{"compound": "monoclinic Ti-V compound TiV5", "space_group": "P2/m", "method": "hybrid DFT (HSE06)", "theoretical bandgap [eV]": 0.00}
{"compound": "orthorhombic calcium cadmium copper oxide CaCdCu4O6", "space_group": "Pmm2", "system": "(100)-plane biaxial strain: +1.5%", "method": "DFT-PBEsol", "lowest zone-center optical phonon frequency (negative if imaginary) [cm-1]": 73.17}
{"compound": "tetragonal Mg-La-Zr compound Mg6LaZr", "space_group": "P4/mmm", "method": "DFT (r2SCAN)", "V/N [Å³ per atom]": 24.1}
{"compound": "delafossite CuInO2", "system": "[0001], [1-100] shear strain component = +2.4%", "method": "SOGGA", "lowest zone-center optical phonon frequency (negative if imaginary) [cm-1]": 123.7}
{"compound": "monoclinic As1 S2 Sc3 Se4", "space_group": "Cm", "system": "+2.25% [010] uniaxial strain, lateral dimensions fixed", "method": "rVV10", "lowest zone-center optical phonon frequency (negative if imaginary) [cm-1]": 56.98}
{"compound": "cubic calcium indium gallium oxide Ca6InGaO2", "space_group": "Fm-3m", "system": "at 2 gigapascals", "method": "WC", "electronic DOS in a window of about ±0.2 eV centered on the Fermi energy [states/eV per atom]": 0.741}
{"compound": "orthorhombic Hf-Zr-Ga-Al compound Hf2ZrGa3Al6", "space_group": "Fmmm", "method": "DFT (LDA)", "remark": "doubtful: it includes the strain energy of another functional's geometry", "E_mix (ref. HfGaAl2 and ZrGaAl2, both I4/mmm) [meV atom⁻¹]": 0.205}
{"compound": "monoclinic V-Pd compound V2Pd", "space_group": "C2/m", "method": "hybrid DFT (HSE06)", "V/N [Å³ per atom]": 13.6}
{"compound": "rhombohedral hafnium titanium nitride Hf2TiN2", "space_group": "R-3m", "system": "[0001], [1-100] shear strain component = +1.12%", "method": "DFT (r2SCAN)", "E_strain [meV atom⁻¹]": 0.670, "stress in shear [GPa]": 1.445}
{"compound": "trigonal sodium strontium indium fluoride NaSrInF6", "space_group": "P312", "system": "at 10 gigapascals", "method": "DFT (LDA)", "theoretical direct band gap [eV]": 5.650}
{"compound": "tetragonal manganese iron selenide MnFeSe2", "space_group": "P-4m2", "system": "in the unit cell of MnFeS2", "method": "rVV10+SOC", "remark": "doubtful", "electronic DOS in a window of about ±0.2 eV centered on the Fermi energy [states/eV per atom]": 0.649, "largest on-site spin moment [Bohr magnetons]": 2.978, "maximum magnitude of the site-projected orbital moment [Bohr magnetons]": 0.074}
{"compound": "tetragonal Mg-Rh-Ni compound Mg4RhNi", "space_group": "I422", "method": "HISS", "V/N [Å³ per atom]": 17.6}